Simulation summary

At the GGA-PBE level, Pd [Fm-3m] (remark: doubtful) shows a density of states N(E) averaged over approximately E_F ± 0.4 eV of 1.647 states/eV per atom. At the GGA-PBEsol level, CaZn5 [P6/mmm] (remark: doubtful) shows a density of states N(E) averaged over approximately E_F ± 0.4 eV of 0.339 states/eV per atom.